{"compound": "zinc selenide", "system": "point defect Ge(Zn), charge +2, no free-carrier scattering, 1e20 defects/cm³", "method": "HSE06 (partly with r2SCAN force constants) + T-matrix and Boltzmann transport", "remark": "the same calculation in r2SCAN missed its lab check on dopants that give free carriers; the defect's scattering is probably a little low; the change in the bonds probably reaches beyond the atoms calculated", "phonon thermal conductivity at 300 K with defect-induced force-constant changes but no mass difference [W m⁻¹ K⁻¹]": 13.6}
{"compound": "the reaction SiH3SiH2SiH2* → SiH3SiH2* + SiH2* on Si/Ti-terminated Ti5Si3(0001)", "method": "RPBE//rev-vdW-DF2", "remark": "not checked against measurements; the program warned about an electronic state; an adsorbate has partly split", "reaction energy E_rxn, non-interacting separate adsorbates [eV]": -0.72}
{"compound": "OH-terminated α-cristobalite SiO2(101) with 4.9 single Si-OH groups per nm²", "system": "band of the Si-O stretch of OH bonded to Si (mixed with the motion of the slab's own bonds; bend of OH bonded to Ge; 6 modes per cell) at the reacting site before the step Ge-O-H* + HfCl4 → Ge-O-HfCl3* + HCl (earlier: GeCl4 binds at O-H and loses Cl as HCl, then H2O replaces the grafted group's Cl with OH, releasing HCl (three times)), 1.6 nm² cell", "method": "r2SCAN+rVV10", "remark": "not checked against measurements", "surface-normal component of the infrared intensity per cell [km/mol]": 480}
{"compound": "beta-gallium(III) oxide", "space_group": "C2/m, #12", "system": "Si(Ga)-N(O) associate, charge 0, at a 4-fold site of O and a 4-fold site of Ga, Cs symmetry, local vibrational mode: the 2nd highest of 4", "method": "r2SCAN meta-GGA", "remark": "may lie within the host's longitudinal optical band", "fraction of the mode's kinetic energy localized on the defect's Si atom": 0.37, "KE(O)/KE(mode) for O at 1.67 Å from defect Si (higher ratio of 2 such atoms)": 0.25, "kinetic energy distribution (KED) fraction for the more weakly contributing of 2 O atoms located 1.67 Å from the defect Si": 0.25}